First-principles data

Task: estimate the r²SCAN+SOC result for UNiP2 (P4/nmm).
Answer: density of states within about 0.2 eV of the Fermi level 0.701 states/eV per atom, largest spin moment on one atom 1.604 μB and largest orbital moment on one atom, in size 1.134 μB

Task: estimate the MS-B86bl result for Mo4CoRh (F-43m) (in the Cr4CoRh lattice).
Answer: density of states within about 0.2 eV of the Fermi level 0.616 states/eV per atom

Q: What does DFT (r2SCAN) give for MoNi5 (P-62m) (at 15 GPa)?
A: The density of states within about 0.2 eV of the Fermi level is 1.033 states/eV per atom.

Task: estimate the DFT (r2SCAN) result for MnAu6Zn (C2/m).
Answer: density of states within about 0.2 eV of the Fermi level 0.334 states/eV per atom, spin polarisation near the Fermi level -19.95 % and largest spin moment on one atom 4.201 μB

Q: What does DFT (PBEsol) give for Ir2Co7Ni (P3m1) (at 20 GPa)?
A: The density of states within about 0.2 eV of the Fermi level is 1.112 states/eV per atom, the spin polarisation near the Fermi level is -5.56 % and the largest spin moment on one atom is 1.604 μB.

Task: estimate the DFT (PBEsol) result for Pt6ZnSb (P4/mmm).
Answer: density of states within about 0.2 eV of the Fermi level 0.528 states/eV per atom

Task: estimate the DFT (r2SCAN) result for Ir7Fe2 (P-31m) (remark: not the ground state).
Answer: density of states within about 0.2 eV of the Fermi level 1.001 states/eV per atom, spin polarisation near the Fermi level 6.59 % and largest spin moment on one atom 3.052 μB

Q: What does DFT (PBEsol) give for ZrAl3-type Pd3In (remark: doubtful: the average over energy may be far from the value at the Fermi level itself, and can even change the other way)?
A: The density of states within about 0.2 eV of the Fermi level is 0.508 states/eV per atom.

Q: What does LDA (VWN) give for Ni3Pd2Al (C2/m) (in the Ni3Cu2Al lattice)?
A: The density of states within about 0.2 eV of the Fermi level is 0.880 states/eV per atom.

Q: What does rSCAN give for Hf2Zr3N4 (P-3m1) (at 12 GPa) (remark: doubtful)?
A: The density of states within about 0.2 eV of the Fermi level is 0.374 states/eV per atom.

Q: What does DFT (r2SCAN) give for Co2O (P-31m)?
A: The density of states within about 0.2 eV of the Fermi level is 0.743 states/eV per atom, the spin polarisation near the Fermi level is -85.32 % and the largest spin moment on one atom is 2.157 μB.

Task: estimate the optB88-vdW result for Mo3SiC (Cmcm) (in the Ta3SiC lattice).
Answer: density of states within about 0.2 eV of the Fermi level 0.783 states/eV per atom